Computed values

- TaCo<sub>2</sub>B<sub>4</sub> (Immm), neutral O interstitial defect, 35 atoms/cell: HSE DOS within ~0.4 eV of E<sub>F</sub> 0.231 states/eV per atom
- WAl<sub>5</sub> (P6<sub>3</sub>22), substitutional Sb on the W site, 1 of 8 replaced: GGA-PBEsol DOS within ~0.4 eV of E<sub>F</sub> 0.320 states/eV per atom
- NbAsSe<sub>5</sub>, freestanding sheet: HSE12s DOS within ~0.4 eV of E<sub>F</sub> 0.291 states/eV per atom
- W<sub>3</sub>CrB<sub>4</sub> (P1), substitutional Se on the B site (site 4 of 4), 1 of 16 replaced: HSE DOS within ~0.4 eV of E<sub>F</sub> 0.322 states/eV per atom
- L21 Co<sub>2</sub>FeAl, substitutional Ru on the Fe site, 1 of 8 replaced: HSE DOS within ~0.4 eV of E<sub>F</sub> 0.390 states/eV per atom, spin polarisation near the Fermi level -33.38 %, total spin moment m<sub>s</sub> of the cell 40.14 μB, largest local magnetic moment (spin contribution) 3.177 μB
- Ca<sub>2</sub>RhAgN (P4/mmm): HSE DOS within ~0.4 eV of E<sub>F</sub> 0.328 states/eV per atom, Voigt–Reuss–Hill shear modulus 42.92 GPa, Hill-averaged Young's modulus 108.8 GPa, single-crystal elastic constant C11 118.3 GPa, single-crystal elastic constant C12 22.21 GPa, single-crystal elastic constant C13 45.51 GPa
- CaY3 (P-6m2), Sr substituting for Y (next to 12 Y), 1 in 27: HISS DOS within ~0.4 eV of E<sub>F</sub> 1.325 states/eV per atom
- Ti<sub>2</sub>SiMoC<sub>4</sub> (P3m1): GGA-PBEsol DOS within ~0.4 eV of E<sub>F</sub> 0.390 states/eV per atom
- Sr<sub>4</sub>Bi<sub>2</sub>Sb (I-42d): r²SCAN DOS within ~0.4 eV of E<sub>F</sub> 0.721 states/eV per atom
- Ba<sub>2</sub>CaFeO<sub>6</sub> (Fm-3m), neutral Ba vacancy, 30 atoms/cell: r²SCAN DOS within ~0.4 eV of E<sub>F</sub> 0.341 states/eV per atom, spin polarisation near the Fermi level -94.13 %, largest local magnetic moment (spin contribution) 2.399 μB
- ordered HgSn<sub>0.5</sub>Si<sub>0.5</sub>As<sub>2</sub> (Fmm2): GGA-PBEsol DOS within ~0.4 eV of E<sub>F</sub> 0.197 states/eV per atom
- Ti6GaC (R-3): r2SCAN+SOC DOS within ~0.4 eV of E<sub>F</sub> 0.913 states/eV per atom